diamond cubic Si (Fd-3m), S on Si's site next to Sn on Si's site, charge +1, spin 1/2, about C3v symmetry, nucleus: Sn with 3 Si at 2.53 Å and 1 S at 2.65 Å, part of the defect, 4.03 Å from the atom with the most spin
functional: r2SCAN on HSE06 geometries
remark: probably depends on the cell's size
spin-up minus spin-down electron count in the atom's Voronoi cell: 0.059 electrons

hafnium dioxide (#29), Ta-Mg pair (Ta_Hf–Mg_Hf), charge 0, spin 1/2, about C1 symmetry, nucleus: Hf with 7 O at 2.01 to 2.24 Å, 2.24 Å from the atom with the most spin
functional: r2SCAN on HSE06 geometries
remark: this charge is never the stable one; the electron may be partly the host's own
spin-up minus spin-down electron count in the atom's Voronoi cell: -0.012 electrons

hafnium zirconate (#7), Sc-La pair (Sc_Hf–La_Hf), polar orthorhombic phase, Hf and Zr in alternate (001) planes, charge -1, spin 1/2, about C1 symmetry, nucleus: Hf with 7 O at 2.05 to 2.20 Å, 3.12 Å from the atom with the most spin
functional: DD-PBE0 on HSE06 geometries
remark: this charge is never the stable one
spin-up minus spin-down electron count in the atom's Voronoi cell: -0.005 electrons

zinc-blende InP (F-43m), Mg on In's site next to a vacancy of P, charge +1, spin 1/2, about C3v symmetry, nucleus: P with 4 In at 2.52 to 2.59 Å, 2.52 Å from the atom with the most spin, mean of 6 alike
functional: PBEsol on HSE06 geometries
remark: this charge is never the stable one
spin-up minus spin-down electron count in the atom's Voronoi cell: 0.018 electrons

4H-carborundum, vanadium incorporated on the Si sublattice paired with S incorporated on the C sublattice, 4H polytype, charge +1, spin 1, on the quasi-cubic site of C and the quasi-cubic site of Si, about C3v symmetry, nucleus: Si with 3 C at 1.84 to 1.85 Å and 1 S at 2.18 Å, 3.73 Å from the atom with the most spin, mean of 3 alike
functional: r2SCAN on HSE06 geometries
spin-up minus spin-down electron count in the atom's Voronoi cell: 0.013 electrons

zinc-blende gallium(III) phosphide, H-N pair (H_i–N_P), charge 0, spin 1/2, about C3v symmetry, nucleus: P with 4 Ga at 2.35 to 2.36 Å, 5.81 Å from the atom with the most spin, mean of 3 alike
functional: DD-PBE0 on HSE06 geometries
spin-up minus spin-down electron count in the atom's Voronoi cell: 0.019 electrons

α-aluminium oxide, Pt incorporated on the Al sublattice, charge 0, spin 1/2, about C1 symmetry, nucleus: Pt with 6 O at 2.00 to 2.19 Å, part of the defect and with the most spin
functional: DD-PBE0 on HSE06 geometries
spin-up minus spin-down electron count in the atom's Voronoi cell: 0.633 electrons

alpha-quartz SiO2 (P3221), Zr on Si's site next to interstitial K, charge 0, spin 1/2, about C1 symmetry, nucleus: Si with 4 O at 1.58 to 1.63 Å, 3.23 Å from the atom with the most spin
functional: PBEsol on HSE06 geometries
remark: this charge is never the stable one
spin-up minus spin-down electron count in the atom's Voronoi cell: 0.005 electrons